Compound; Symmetry; Theory; Result
AgZnAl2; P2/m; r²SCAN; "Re εr at 633 nm wavelength -23; imaginary part of the dielectric function at 633 nm 21"
hexagonal F6Na2Y; P-62m; r²SCAN; "width of the hyperbolic region 0.00 eV; mean ε2 over 800–2500 nm (interband only, no Drude term) 4.4"
Ba6Sn2Ge; P-62m; r²SCAN; "wavelength of the dip in reflectivity 560 nm; R_min at the reflectivity dip 43 %"
K2Sn2Ge2O7; P-3m1; r²SCAN; formation enthalpy -1.82 eV atom⁻¹
CsLuP2Se7; C2; r2SCAN+rVV10; energy separation between the two highest valence bands 0.10 eV
orthorhombic PdSeY2; Cmcm; r²SCAN; "interband contribution to ε2 at 3 eV 7.2; interband contribution to ε2 at 5 eV 7.2"
triclinic Al3Cu2Ni3; P-1; r²SCAN; Fermi-level density of states 0.41 per eV per atom
orthorhombic C2H5O5P; P2_12_12_1; r2SCAN + SOC; SOC-corrected r2SCAN band gap 5.89 eV
Ag3Bi7S12; C2/m; r2SCAN shifted to the HSE06 gap + SOC; "calculated energy difference ΔE (absorption onset minus band gap) 0.10 eV; direct optical absorption onset E_onset at 10 μm⁻¹ 1.59 eV; α_direct at λ = 589 nm 31 per μm; ideal solar cell efficiency for a 0.5 μm thick absorber with direct absorption only 22.0 %"
scheelite-type calcium wolframate; -; r²SCAN; "mean atoms-in-molecules (AIM) basin volume for Ca 11.6 Å^3; mean atoms-in-molecules (AIM) basin volume for W 10.0 Å^3; mean atoms-in-molecules (AIM) basin volume for O 14.1 Å^3"
triclinic C30H30ClNO6S; P1; r2SCAN+rVV10 shifted to the HSE06 gap; "direct optical absorption onset E_onset at 1 μm⁻¹ 4.06 eV; calculated energy difference ΔE (absorption onset minus band gap) 0.40 eV; direct optical absorption onset E_onset at 10 μm⁻¹ 4.62 eV; α_direct at λ = 589 nm 0.00 per μm; ideal solar cell efficiency for a 0.5 μm thick absorber with direct absorption only 0.1 %"
orthorhombic AuCo2La6; Immm; r²SCAN; DOS(EF) (with SOC) 0.82 per eV per atom
Zr8C3Sb2N3; P-3m1; r²SCAN; "CIELAB lightness L* 80; CIELAB red-green coordinate a* -2; b* 12; C* 13"
tetragonal CaIn2Pd5; I4/mmm; r²SCAN; bulk modulus K 113 GPa
monoclinic CoRhSn4; C2/c; r²SCAN; "mean atoms-in-molecules (AIM) basin volume for Co 15.4 Å^3; mean atoms-in-molecules (AIM) basin volume for Rh 19.4 Å^3; mean atoms-in-molecules (AIM) basin volume for Sn 23.2 Å^3"
monoclinic IrLaSi; P2_1/c; r²SCAN; "interband contribution to ε2 at 0.5 eV 45; interband contribution to ε2 at 0.75 eV 27; interband contribution to ε2 at 1 eV 22; interband contribution to ε2 at 1.25 eV 18; interband contribution to ε2 at 1.5 eV 18; interband contribution to ε2 at 2 eV 18"